Simulation summary

compound, symmetry, case, functional, remark, result
amorphous phase of In-Ga-Zn-O with 2:2:1 cation stoichiometry, -, "Zn atom (neighbours O at 1.89, 1.92, 1.95 and 2.09 Å; nearest metal Ga at 2.91 Å; 2.39 Å from the defect) at interstitial H (charge +1; as a hydroxyl; nearest metals Zn at 2.4 Å, Zn at 2.6 Å, In at 2.7 Å, In at 2.7 Å and In at 2.8 Å)", DFT-r2SCAN, such values missed their lab check; a learned potential made the glass, ⁶⁷Zn quadrupole coupling C_Q (eQV_zz/h) 25.9 MHz; η (EFG) 0.30
a-InZnO (In:Zn = 1:3), -, "O atom (bonded to 1 In and 3 Zn; 2.82 Å from the defect) at an O vacancy (charge 0; the missing O was bonded to 1 In and 3 Zn; nearest metals Zn at 1.7 Å, In at 1.9 Å, Zn at 1.9 Å, Zn at 2.2 Å and Zn at 3.0 Å)", DFT-r2SCAN, such values missed their lab check; a learned potential made the glass; it may ionize in a larger cell, NQCC C_Q for ¹⁷O 3.14 MHz; η (EFG) 0.48
amorphous phase of In-Ga-Zn-O with 1:3:2 cation stoichiometry, -, "O atom (bonded to 1 In, 1 Ga and 2 Zn; 3.04 Å from the defect) at an O vacancy holding one H (charge -1; as H on metal; the missing O was bonded to 1 Ga and 3 Zn; nearest metals Ga at 1.6 Å, Zn at 1.6 Å, Ga at 2.0 Å, Ga at 3.2 Å and Ga at 3.3 Å)", HSE06 on r²SCAN geometries, "such values missed their lab check; a learned potential made the glass; it may ionize in a larger cell; metals trap two of the electrons, and in HSE06 such forms are almost never as stable as charge +1", NQCC C_Q for ¹⁷O -3.00 MHz
"initially bare (10-10) surface of wurtzite ZnO, with 0.7 nm⁻² O each replaced by 2 F", -, 1.34 nm² slab cell, RPBE//r²SCAN+rVV10, -, "shift of the vacuum level from the unmodified surface, relative to the potential deep in the slab 0.23 eV"
Zn on graphene (one adsorbed atom), -, -, r²SCAN+rVV10, -, "distance to the closest C atom at the energetically most favorable site 3.53 angstrom; adatom height at the lowest-energy site, relative to the outermost atom of the clean surface 3.24 angstrom; Bader charge q in the most favorable site 0.02 e; absolute Hirshfeld spin moment of the adatom at its most stable site 0.00 μ_B"
reaction 3 IrCp(CO)2(g) + 5/2 Si2H6(g) → Ir3Si5(s) + 3 CpH(g) + 6 CO(g) + 6 H2(g), -, -, r²SCAN+rVV10//rev-vdW-DF2, "this method missed its lab check, putting depositions too far uphill", electronic contribution to the reaction energy -2.62 eV; reaction Gibbs energy at 200 °C with all gaseous species at partial pressures of 1 bar -8.38 eV; reaction Gibbs energy at 300 °C with all gaseous species at partial pressures of 1 bar -9.50 eV; reaction Gibbs energy at 400 °C with all gaseous species at partial pressures of 1 bar -10.60 eV
clean AlN (10-10) facet, -, "reaction Ga (adatom) + Al (top layer) → Ga (top layer) + Al (adatom) (incorporation of an adatom), in-plane supercell area 1.23 nm²", HSE06-D3(BJ)//r²SCAN+rVV10, not checked against measurements, E_inc (negative = favorable) 1.55 eV
neutral S atom interacting with a neutral Ti atom in vacuum, -, "lowest state found, head-on (180° c.m. scattering), c.m. energies", scalar-relativistic CCSD(T), not checked against measurements, classical turning point at 1000 eV 0.4568 angstrom; classical turning point at 3000 eV 0.2987 angstrom
MoSi2, "I4/mmm, No. 139", "suspended (001)-oriented film, 0.78 nm in thickness,, [010] transport at 300 K, 6 atomic layers, two Si-terminated surfaces with an as-cut outer Si–Mo interlayer distance of 1.29 Å", PBEsol on rescaled r²SCAN geometries, not checked against measurements; very sensitive to the Fermi level, Sharvin conductance per unit width with E_F shifted by -0.2 eV 8.07 G₀/nm; Sharvin conductance per unit width with E_F shifted by -0.1 eV 5.61 G₀/nm; Sharvin conductance per unit width with E_F shifted by +0.1 eV 6.36 G₀/nm; Sharvin conductance per unit width with E_F shifted by +0.2 eV 7.36 G₀/nm
Au–O bond cleavage on electron attachment to gas-phase AuO giving O⁻ and neutral Au, -, -, PBE0-D3(BJ)//ωB97X-D3(BJ), "not checked against measurements; includes a large, rough spin-orbit shift", 0 K thermochemical limit for the reaction 0.84 eV
"freestanding (111)-oriented Hf0.5Zr0.5O2 thin film 6 cation layers thick, cut from the ferroelectric orthorhombic Pca2_1 phase", -, "polar axis along c, alternating Hf and Zr planes, clean surfaces", PBEsol on r²SCAN+rVV10 geometries, not checked against measurements; includes the effect of the field from its faces' net charge, "surface excess energy per unit area relative to the parent crystal, averaged over both sides 1.380 J m-2; E − E(bulk monoclinic P21/c) 381.0 meV per cation"
carbon at the coincidence-lattice interface of rhodium (111) with the (0001) face of β-phase Si3N4, -, "areal solute density 1/1.56 nm⁻², commensurate 25:3 surface cells, θ = 30°, ε(Si3N4) = 2%, 2%", DFT-r2SCAN, "not checked against measurements; an idealized interface, with no sites tried inside the Si3N4; the host has moments that may be an artifact; includes a transfer of charge that parted faces wouldn't have", "E_seg,FS (interstitial site in bulk Rh, solute on the Si3N4 fracture surface, negative if favourable) 0.41 eV"